Within r²SCAN, Au-197 Mossbauer data on La5Au2 [C2/c] is found to have a quadrupolar splitting for Au of 2.43 mm/s, a gold electric field gradient (V_zz) of 21.9 ×10²¹ V/m² and an asymmetry parameter η of the Au EFG tensor of 0.54.

Y5Ni2Ga [I4/mcm] was studied in r²SCAN, where its nickel electric field gradient (V_zz) equals -4.14 ×10²¹ V/m², its asymmetry parameter η of the Ni EFG tensor equals 0.09, its Ni quadrupolar coupling magnitude equals 16.2 MHz, its highest-frequency Ni NQR line equals 8.13 MHz, its gallium electric field gradient (V_zz) equals -2.64 ×10²¹ V/m² and its asymmetry parameter η of the Ga EFG tensor equals 0.00.

Ir-193 Mossbauer data on LaNiIr [Imma] was studied in r²SCAN, where its quadrupolar splitting for Ir equals -4.62 mm/s, its iridium electric field gradient (V_zz) equals -29.5 ×10²¹ V/m² and its asymmetry parameter η of the Ir EFG tensor equals 0.29.

Within r2SCAN+SOC, V4Cr [R-3m] is found to have a magnetocrystalline anisotropy constant of -0.039 MJ/m³ and an E_MAE of -0.0032 meV per magnetic atom.

Within r2SCAN+SOC, Ni2VSn [C2/m] is found to have a m_orb(V) for M ∥ b of -0.004 μB and a m_orb(V) for M ∥ [−0.31 0 1] of 0.002 μB.

Within r2SCAN+rVV10, NbI3 [C2/c] is found to have a niobium electric field gradient (V_zz) of -10.4 ×10²¹ V/m², an asymmetry parameter η of the Nb EFG tensor of 0.84, a Nb quadrupolar coupling magnitude of 80.7 MHz and a highest-frequency Nb NQR line of 12.7 MHz.

the orthorhombic calcium bromide (110)/cubic SiC2N4(110) interface was studied in r2SCAN+rVV10, where its work of separation W_sep equals 0.10 J/m², its minimum interfacial distance equals 3.36 angstrom and its interface dipole equals 0.10 eV.

Ca6Al2O [C2/m] was studied in r²SCAN, where its O quadrupolar coupling magnitude equals 0.619 MHz and its highest-frequency O NQR line equals 0.185 MHz.

Within r²SCAN, BaCuZn4 [C2/m] is found to have a universal anisotropy index A^U of 3.8.

Within r2SCAN shifted to the HSE06 gap, RhSnF6 [P-1] is found to have a photon energy hν at the 10 per micron onset of direct absorption of 5.69 eV.

Within r²SCAN, KTl3Mn2Cl9 [P-3m1] is found to have a magnon bandwidth of 78 meV, a spin-wave stiffness coefficient of 60 meV Å² and an exchange stiffness A of 0.51 pJ/m.

Within BEEF-vdW, B2 TiCo is found to have a magnetization M of 0.45 μB/atom.

Within r2SCAN+rVV10, the face-centered cubic platinum(111)/silica(101) [I-42d] interface is found to have an interface dipole of -0.28 eV.

CaAu4Zn9 [I4/mcm] was studied in r²SCAN, where its Au quadrupolar coupling magnitude equals 150 MHz and its highest-frequency Au NQR line equals 74.8 MHz.

a film of Ta3Ba on a-SiO2 was studied in r²SCAN (remark: a learned potential made the glass; the effective work function missed its lab check), where its work of separation with slabs frozen at the interface geometry equals 1.519 J/m².

Cr2CoPt9 [P4/mmm] was studied in r2SCAN+SOC, where its orbital moment per Co atom (M ∥ c) equals 0.073 μB, its μ_orb of Cr (spins ∥ a) equals 0.086 μB and its μ_orb of Co (spins ∥ a) equals 0.065 μB.